Simulation summary

Formula  System  Theory  Remark  IR intensity per cell with the field normal to the surface [km/mol]
α-cristobalite SiO2(101) with a single-silanol density of 4.9 nm⁻²  band of the skeletal bend at Mo bonded to three N and O (mixed with the skeletal bend at N bonded to two C and Mo; 2 modes per cell) at the reacting site before the step O-Mo(NMe2)3* → O-MoH(NMe2)2* + MeN=CH2 (earlier: Mo(NMe2)4 binds at O-H and loses NMe2 as HNMe2), 1.6 nm² cell  rev-vdW-DF2  not checked against measurements; less sure, as it couples to atoms that were held  4.8